Calculated properties

Within DD-PBE0 on HSE06 geometries, a fluorine-for-oxygen substitution neighboring the fluorine interstitial in InGaZnO₄ [P2/m, no. 10] (Ga and Zn ordered in rows, charge +2, spin 1, on the O site with 2 Ga and 2 Zn at a mean 1.99 Å, about C1 symmetry, nucleus: Zn with 5 O at 1.96 to 2.13 Å, 5.05 Å from the atom with the most spin) (remark: the defect's images may have set the spin's place) is found to have a quadrupole coupling constant of ⁶⁷Zn of -12.1 MHz and a Voronoi spin population of the atom of 0.000 electrons.

Within r2SCAN on HSE06 geometries, a copper-for-zinc substitution neighboring the zinc vacancy in ZnO (charge -2, spin 1/2, about Cs symmetry, nucleus: Zn with 4 O at 1.95 to 1.98 Å, 3.23 Å from the atom with the most spin, mean of 2 alike) is found to have a quadrupole coupling constant of ⁶⁷Zn of 4.07 MHz and a Voronoi spin population of the atom of 0.000 electrons.